First-principles data

## Al2Ti2O7 (Fd-3m)
rigid-ion Morse (force field) results
polycrystalline shear modulus in the Voigt-Reuss-Hill approximation: 88.08 GPa
Young's modulus E in the Hill approximation: 231.7 GPa
elastic tensor component C$_{11}$: 502.3 GPa
elastic tensor component C$_{12}$: 62.62 GPa
elastic tensor component C$_{44}$: 42.49 GPa
Poisson's ratio ν$_{H}$ in the Hill approximation: 0.315

## ScAgLi$_{2}$ (Fm$\bar{3}$m, No. 225), on the lattice of ScAgZn2
SevenNet-l3i5 (machine-learned potential) results
polycrystalline shear modulus in the Voigt-Reuss-Hill approximation: 9.90 GPa
Young's modulus E in the Hill approximation: 27.77 GPa
elastic tensor component C$_{11}$: 49.73 GPa
elastic tensor component C$_{12}$: 46.47 GPa
elastic tensor component C$_{44}$: 25.71 GPa
Poisson's ratio ν$_{H}$ in the Hill approximation: 0.403